[r²SCAN] Zr3WIn2C2 (P3m1): N(E) within ~0.2 eV of EF = 0.330 states/eV per atom
[TM] SrPt2Zn3 (P6/mmm), +3.38% shear strain between [11-20] and [1-100]: N(E) within ~0.2 eV of EF = 0.354 states/eV per atom, elastic strain energy = 3.049 meV atom⁻¹, τ_shear = 1.618 GPa
[HISS] ZrVCSi (P-3m1, no. 164): N(E) within ~0.2 eV of EF = 0.272 states/eV per atom
[HSE] WRu3Co2 (P-6m2, no. 187): N(E) within ~0.2 eV of EF = 0.593 states/eV per atom, near-EF spin polarization = -21.90 %, maximum local spin moment = 2.382 Bohr magnetons
[SCAN+rVV10] NbTa2W3 (P-3m1): N(E) within ~0.2 eV of EF = 0.689 states/eV per atom
[GGA-PBEsol] TaZnAl2 (I-4m2, no. 119): N(E) within ~0.2 eV of EF = 0.347 states/eV per atom, mean Fermi velocity ⟨vF⟩ = 5.453 10⁵ m/s, polycrystalline shear modulus in the Voigt-Reuss-Hill approximation = 88.70 GPa, VRH Young's modulus = 218.6 GPa, C11 = 213.7 GPa, C12 = 137.6 GPa
[WC] ZrRuZn (P-62m, no. 189): N(E) within ~0.2 eV of EF = 0.682 states/eV per atom
[optB88-vdW] ZrPtCoZn (I-4m2, no. 119): N(E) within ~0.2 eV of EF = 0.434 states/eV per atom, mean Fermi velocity ⟨vF⟩ = 4.109 10⁵ m/s, near-EF spin polarization = 40.44 %, maximum local spin moment = 1.011 Bohr magnetons